Formula; Space group; System; Method; Remark; Density of electronic states g(E) within roughly 0.2 eV on either side of the Fermi level [states/eV per atom]
W-Nb compound W7Nb; P-4m2; [100] axis strained by +1.6%, remaining dimensions unchanged; GGA-PBEsol; doubtful; 0.453